| crystal | symmetry | theory | remark | magnetic moment per atom [μB/atom] |
|---|---|---|---|---|
| HfRe2 | P63/mmc | DFT-PBEsol | - | 0.00 |
| calcium samarium beryllium oxide CaSm2BeO5 | No. 62 | DFT-HSE06 | 4f moments left out | 0.00 |
| A15 AuTa3 | - | DFT-r2SCAN | - | 0.11 |
| rubidium niobium telluride RbNbTe2 | No. 194 | DFT-PBE | - | 0.00 |
| K2Al5Sb3O16 | P1 | DFT-r2SCAN | - | 0.00 |
| gadolinium palladium silicide GdPdSi | No. 187 | DFT-r2SCAN | - | 0.00 |
| OsAsS | No. 43 | DFT-r2SCAN | - | 0.00 |
| Be5As2Se2 | No. 115 | DFT-r2SCAN | - | 0.00 |
| magnesium technetium oxide MgTcO3 | No. 148 | DFT-r2SCAN | - | 0.00 |
| strontium rhodium hydride Sr2RhH5 | No. 129 | r2SCAN+rVV10 | - | 0.00 |
| Be4O13S3 | No. 215 | DFT-PBE | - | 0.00 |
| Cs3TaTe4 | P-421c | DFT-PBE | - | 0.00 |
| sodium lithium tantalum oxide Na2LiTaO4 | No. 15 | DFT-PBE | - | 0.00 |
| ordered CdSiSb0.5As1.5 | No. 5 | r2SCAN+rVV10 | - | 0.00 |
| Y-Mg-Cu compound YMgCu | No. 189 | DFT-r2SCAN | - | 0.00 |
| barium gadolinium phosphide BaGd2P2 | No. 139 | DFT-r2SCAN | - | 0.00 |
| Rh2SF | No. 187 | DFT-PBE | - | 0.00 |
| ordered W0.5Mo0.5F3 | No. 123 | r2SCAN+U | - | 0.00 |
| La4AsTe3 | No. 194 | DFT-r2SCAN | - | 0.00 |
| BaHf2VN5 | Immm | DFT-r2SCAN | - | 0.00 |
| cesium indium chromium chloride Cs4InCrCl8 | No. 139 | r2SCAN+U | - | 0.00 |
| Ce-Gd-Ni compound CeGdNi2 | No. 38 | DFT-r2SCAN | - | 1.99 |
| V2RbNS2 | No. 123 | r2SCAN+rVV10 | - | 0.00 |
| CeOsIr | Imma | DFT-r2SCAN | - | 0.00 |
| gallium hafnium selenide Ga2HfSe4 | No. 164 | DFT-r2SCAN | - | 0.00 |
| KMgP3O9 | R3 | DFT-r2SCAN | - | 0.00 |
| lutetium indium sulfide LuInS2 | No. 166 | DFT-r2SCAN | - | 0.00 |
| BeB2O4 | No. 36 | DFT-r2SCAN | - | 0.00 |
| iron tin bromide Fe2SnBr8 | No. 12 | r2SCAN+U+rVV10 | - | 0.00 |
| SbBO4 | No. 141 | DFT-PBE | - | 0.00 |
| lanthanum bismuth iodide La2BiI2 | No. 164 | r2SCAN+rVV10 | - | 0.00 |
| rhombohedral GaF3 | - | r2SCAN+rVV10 | - | 0.00 |